DFT results

derived from AMSET without the carriers' screening of phonons (r²SCAN's bands fitted to HSE06's, with spin-orbit coupling), and from the phonons' Boltzmann equation (r²SCAN) run on rhombohedral copper tin phosphide (Cu₄SnP₁₀) (#160), temperature: 300 finished: dimensionless figure of merit at 600 K, optimised over electron concentration, with the phonon thermal conductivity scaled from 300 K = 1.03
derived from AMSET without the carriers' screening of phonons (r²SCAN's bands fitted to HSE06's, with spin-orbit coupling), and from the phonons' Boltzmann equation (r²SCAN) run on monoclinic Cu₂ZnSiSe₃S (#8) finished: dimensionless figure of merit at 600 K, optimised over electron concentration, with the phonon thermal conductivity scaled from 300 K = 0.14
derived from AMSET without the carriers' screening of phonons (r²SCAN's bands fitted to HSE06's, with spin-orbit coupling), and from the phonons' Boltzmann equation (r²SCAN+rVV10) run on cubic actinium phosphide (AcP) (#225), temperature: 300 finished: dimensionless figure of merit at 600 K, optimised over electron concentration, with the phonon thermal conductivity scaled from 300 K = 0.16
derived from AMSET without the carriers' screening of phonons (r²SCAN's bands fitted to HSE06's, with spin-orbit coupling), and from the phonons' Boltzmann equation (r²SCAN) run on tetragonal CuGa₃P₂Se₂ (#115) finished: dimensionless figure of merit at 600 K, optimised over electron concentration, with the phonon thermal conductivity scaled from 300 K = 0.22
derived from AMSET without the carriers' screening of phonons (r²SCAN's bands fitted to HSE06's, with spin-orbit coupling), and from the phonons' Boltzmann equation (r²SCAN) run on Ag2HgSiTe4 (Pc), temperature: 600, bands: hse06, carriers: electrons, doping: 19 finished: dimensionless figure of merit at 600 K, optimised over electron concentration, with the phonon thermal conductivity scaled from 300 K = 0.72
derived from AMSET without the carriers' screening of phonons (r²SCAN's bands fitted to HSE06's, with spin-orbit coupling), and from the phonons' Boltzmann equation (r²SCAN) run on MgZn2As2 (P-3m1), temperature: 300 finished: dimensionless figure of merit at 600 K, optimised over electron concentration, with the phonon thermal conductivity scaled from 300 K = 0.86
derived from AMSET without the carriers' screening of phonons (r²SCAN's bands fitted to HSE06's, with spin-orbit coupling), and from the phonons' Boltzmann equation (r²SCAN+rVV10) run on rhombohedral ordered Na₂SnSbI₀.₅Br₀.₅ (#160), temperature: 600, bands: hse06, carriers: electrons, doping: 19 finished: dimensionless figure of merit at 600 K, optimised over electron concentration, with the phonon thermal conductivity scaled from 300 K = 1.36
derived from AMSET without the carriers' screening of phonons (r²SCAN's bands fitted to HSE06's, with spin-orbit coupling), and from the phonons' Boltzmann equation (r²SCAN) run on Li2HgGeTe4 (I-42m), temperature: 600, bands: hse06, carriers: electrons, doping: 19 finished: dimensionless figure of merit at 600 K, optimised over electron concentration, with the phonon thermal conductivity scaled from 300 K = 0.7